Calculated properties

Substitutional selenium on the tellurium site (3-fold site) in monoclinic In2Te3 (indium(III) telluride) (Cm) (on 1 of 21 sublattice sites) was studied in r²SCAN (remark: doubtful: it includes the strain energy of another functional's geometry), where its substitution energy equals -0.33 eV. The (100) surface of Ag2GeS3 (Imm2) (5.7 Å film) was studied in HSE06, where its electron affinity (EA) equals 4.12 eV. The neutral yttrium self-interstitial in rhombohedral YLi2RbCl6 (R-3) (40-site supercell) was studied in r²SCAN, where its total magnetic moment per cell equals 1 Bohr magnetons and its largest atomic spin magnetic moment equals 0.292 Bohr magnetons. A neutral missing niobium atom (site 2 of 5) in tetragonal MnWNb14 (P4/mmm) (32-site supercell) was studied in TASK, where its D(E) averaged from about 0.4 eV below to about 0.4 eV above EF equals 1.051 states/eV per atom. tetragonal Rh2MnTi (P4/mmm) was studied in SevenNet-l3i5 (machine-learned potential), where its softest optical mode frequency at q = 0 (negative if unstable) equals 73.41 cm-1. Substitutional platinum on the gold site in delta-SnAu (on 1 of 16 sublattice sites) was studied in PBEsol, where its D(E) averaged from about 0.4 eV below to about 0.4 eV above EF equals 0.340 states/eV per atom. Within PBEsol, Ni substituting for Fe in FeCo4 (P-6m2) (16.7% Ni) is found to have a unit cell dimension a of 2.460 angstrom, a cell length c of 20.02 angstrom, a doped-site bond distance d_avg, averaged over the 12 nearest neighbours of 2.459 angstrom and a ΔV_atom/V_atom of 1.254 %. a hexagonal In2Rh(10-10) slab (P-62m) (6.4 Å thick film) was studied in HISS (remark: doubtful), where its D(E) averaged from about 0.2 eV below to about 0.2 eV above EF equals 0.529 states/eV per atom. Substitutional gold on the palladium site (site 2 of 4) in tetragonal Pd9V2Y (P4/mmm) (on 1 of 18 sublattice sites) was studied in optPBE-vdW (remark: doubtful: it includes the strain energy of another functional's geometry), where its substitution energy equals 0.22 eV. A neutral missing indium atom in hexagonal In2FeY6 (P-62m) (27-site supercell) was studied in r²SCAN (remark: doubtful: the cells may be in different spin or electronic states, so their differences needn't come from the stated change), where its D(E) averaged from about 0.4 eV below to about 0.4 eV above EF equals 0.893 states/eV per atom, its spin polarisation in the vicinity of the Fermi level equals 7.40 %, its total magnetic moment per cell equals 4.665 Bohr magnetons and its largest atomic spin magnetic moment equals 1.728 Bohr magnetons. Within SevenNet-0 (machine-learned potential), orthorhombic Au5PdCa6 (Cmmm) is found to have a formation energy of -0.80 eV/atom. hexagonal Co2NiGe2 (P-6m2) was studied in r²SCAN (remark: not the ground state), where its unit cell dimension a equals 3.913 angstrom and its cell length c equals 4.835 angstrom. Within PBEsol, the (11-20) surface of Ru3RhCo3 (R3m) (5.2 Å film) is found to have an average nearest-neighbor distance of 2.423 angstrom, a separation of the film's two opposite outermost atomic planes of 3.928 angstrom and a minimum nearest-neighbour distance of 2.337 angstrom. Substitutional hafnium on the scandium site (site 1 of 2) in orthorhombic Sc2YN3 (Pmmn) (on 1 of 8 sublattice sites) was studied in r²SCAN, where its unit cell dimension a equals 3.257 angstrom, its lattice constant b equals 4.663 angstrom, its cell length c equals 9.845 angstrom, its doped-site bond distance d_avg, averaged over the 6 nearest neighbours equals 2.245 angstrom and its ΔV_atom/V_atom equals -0.214 %. Within r²SCAN+D3(BJ)+SOC, the (100) surface of Bi2SSe2 (Pnma) (11.5 Å film) is found to have an E_vac − E_VBM of 5.55 eV. a hexagonal BiInSc4N2(11-20) slab (P-6m2) (6.6 Å thick film) was studied in LDA, where its vacuum work function equals 3.58 eV.